| compound | system | theory | equilibrium length of the product's newly created Si-N bond [Å] |
|---|---|---|---|
| β-Si$_3$N$_4$(0001) (NH$_2$: 6.0/nm², NH: 6.0/nm²) | reaction N-H* + SiBr4 → N-SiBr3* + HBr (first ligand exchange), 1.50 nm² cell | r2SCAN+rVV10 | 1.66 |